GGA-PBE gives the (111) surface of L12 PtAu3 (Pm-3m) (4.7 Å film) a γ_surf of 1.25 J/m2.

PET-OMat-S (machine-learned potential) gives a (010)-oriented WMoSi4 surface (Cmmm) (slab thickness = 3.9 Å) a γ_surf of 2.23 J/m2.

MEAM (force field) gives the (110) surface of Pt (Fm-3m) (5.6 Å film) a γ_surf of 2.23 J/m2. Measurements on Pt (Fm-3m) find a mean surface energy of 2.28 J/m² (at the melting point).

GGA-PBE gives a (010)-oriented MgZnO2 surface (Cmmm) (slab thickness = 11.8 Å) a γ_surf of 3.05 J/m2.